DFT results

When AmOCl (space group #129) is calculated with mBEEF (remark: doubtful), the density of states within about 0.2 eV of the Fermi level is 1.494 states/eV per atom and the spin polarisation near the Fermi level is 100 %. We ran r²SCAN on ZnNi3Y2Ge4 (space group #115) and found that its density of states within about 0.2 eV of the Fermi level is 0.350 states/eV per atom. We ran WC on Mo3NbCN3 (space group #156) and found that its density of states within about 0.2 eV of the Fermi level is 0.344 states/eV per atom. We ran AM05 on Sn4AgAu2 (space group #166) (at a pressure of 1.5 GPa) and found that its density of states within about 0.2 eV of the Fermi level is 0.402 states/eV per atom.